At the r2SCAN+U+rVV10 level, Mn5O9F [P1] shows an elastic tensor component C44 of 121 GPa, an elastic tensor component C55 of 38.6 GPa, an elastic tensor component C66 of 35.4 GPa, an elastic tensor component C14 of 9.5 GPa, an elastic tensor component C15 of 10.0 GPa and an elastic tensor component C16 of 7.2 GPa.